Computed values

At the r2SCAN level, Y2Ag2Zn15 (space group R-3m) shows a width of hyperbolic range of 0.00 eV and a mean interband ε2 from 800 to 2500 nm of 49.

According to r2SCAN+rVV10, Ca3Y2ScTe6 (space group C2/m, monoclinic) has a width of hyperbolic range of 0.10 eV and a mean interband ε2 from 800 to 2500 nm of 3.4.